We ran DD-PBE0 on HSE06 geometries on B on Al's site next to C on N's site in wurtzite AlN [P63mc] (charge 0, spin 1/2, about C1 symmetry, nucleus: N with 4 Al at 1.87 to 1.90 Å, 3.04 Å from the atom with the most spin) and found that its ¹⁴N isotropic hyperfine coupling constant is 6.55 MHz, its axial part b of the ¹⁴N hyperfine interaction (A∥ = a_iso + 2b) is 2.79 MHz, its C_Q(¹⁴N) is 0.36 MHz and its spin-up minus spin-down electron count in the atom's Voronoi cell is 0.050 electrons.
We ran r2SCAN with HSE06 band edges + a polaron self-interaction correction on a substitutional Ge impurity at the Zr site (GeZr) in zircon-type ZrSiO4 (remark: a charge may not be stable; the host's gap may be too narrow; the carriers probably lie mostly on the host's atoms) and found that its (+1/0) level relative to the valence band maximum is 0.94 eV and its (+1/0) level's depth below the conduction band minimum is 5.51 eV.
When Si–Si bond rupture in aqueous medium with OH⁻ as the etching species (silicon represented by the cluster Si(SiH3)F2–SiH3) (associative pathway, 2 additional explicit waters, etchant concentration 1 mol/L) is calculated with ωB97M-V/C-PCM//B3LYP-D4 (remark: this method missed its lab check), the Gibbs energy of activation at 25 °C taken as the largest increase from the reactants or any preceding minimum is 40.5 kJ/mol and the log10 of the reaction rate per bond in 1/s from the Eyring equation at 25 °C with 1 M etchant is 5.7.
When an As atom (bonded to 1 As at 2.51 Å and 2 Ga at 2.52 to 2.56 Å; 0.0 Å from the defect's centre; 0.8 Å into the GaAs from the interface) at an As dangling bond (backed by two Ga) (charge +1; 0.8 Å into the GaAs from the interface) in a stack of Al2O3/GaAs(001) stack (As-terminated substrate) is calculated with HSE (remark: one small model of the interface), the ground-state IAO charge of As is -0.11 e.